DFT results

[TASK] O vacancy near where Al2O3 meets the cation-terminated (001) face of In0.5Ga0.5As, 5.8 Å into the amorphous Al2O3 from interface 2, the lower cation-terminated (001) face of In0.5Ga0.5As against Al2O3, at a site bonded to 3 Al (remark: one site in one model; shallow levels aren't counted; a nearby site is lower; a lower state of another sort isn't counted; a lower structure may be missing): equilibrium trap charge state with the Fermi level at Ev of In0.5Ga0.5As = 2 e, q (EF at In0.5Ga0.5As CBM) = 0.00 e